{"formula": "orthorhombic HfNiGe", "sg": "Pnma", "case": "compare: structure", "xc": "PBEsol against the same structure", "energy in PBEsol above the lower structure in its try's report [meV per atom]": -14}